DFT results

[HSE06] inverse trirutile Cr2MoO6: calculated direct band gap = 2.46 eV, ρ = 5.34 g/cm³
[r2SCAN] K2Li(BH4)(B12H12) (P1), treated as non-magnetic: formation enthalpy = -0.38 eV/atom
[r2SCAN] MnCuGe (P6_3mc): formation enthalpy = -0.08 eV/atom
[r2SCAN] NbRuGe (Pnma), no spin: K_0 = 219 GPa